| crystal | symmetry | system | method | E_form [eV] |
|---|---|---|---|---|
| ordered Ge0.75Si0.25 | #156 | neutral oxygen interstitial, Si-rich limit, 32-atom supercell | SevenNet-0 (machine-learned potential) | -1.99 |
| C3GeSi3Sn | #156 | neutral carbon vacancy defect (next to 1 Si), 32-atom supercell, referenced to the pure elements | PET-OMat-S (machine-learned potential) | -0.44 |